Simulation summary

Compound  Space group  Case  Method  Result
dihafnium sulfide  P6_3/mmc, No. 194  +2.4% biaxial strain in the (10-10) plane  DFT-HSE06  strain energy per atom 19.38 meV per atom; direction-averaged in-plane stress σ_ip (positive for tension) 6.309 GPa
chalcopyrite magnesium silicon phosphide  -  +3% uniaxial strain along [100]  DFT-PBEsol  strain energy per atom 4.056 meV per atom; axial stress under uniaxial loading (tensile positive) 2.163 GPa
vacancy-ordered double perovskite rubidium hexachlorostannate  -  -1% uniaxial strain along [001]  DFT-PBEsol  strain energy per atom 0.120 meV per atom; axial stress under uniaxial loading (tensile positive) -0.129 GPa
orthorhombic barium titanium oxide  -  +2.25% shear strain between [100] and [001]  PET-OMat-S+D3(BJ) (machine-learned potential)  strain energy per atom 1.596 meV per atom; shear stress 2.102 GPa
β-As2Te3  R-3m  -0.8% biaxial strain in the (0001) plane  rVV10  strain energy per atom 0.887 meV per atom; direction-averaged in-plane stress σ_ip (positive for tension) -0.622 GPa
magnesium orthovanadate  Cmce, No. 64  +1% biaxial strain in the (001) plane, other dimensions held  GAM  strain energy per atom 1.209 meV per atom; direction-averaged in-plane stress σ_ip (positive for tension) 2.271 GPa
CuAuF6  R-3, No. 148  +3% shear strain between [0001] and [11-20]  PET-MAD-S 1.6 (machine-learned potential)  strain energy per atom 1.186 meV per atom; shear stress 0.891 GPa
gallium(III) nitride  R3m, No. 160  -0.8% biaxial strain in the (0001) plane  PET-MAD-S 1.6 (machine-learned potential)  strain energy per atom 2.147 meV per atom; direction-averaged in-plane stress σ_ip (positive for tension) -3.743 GPa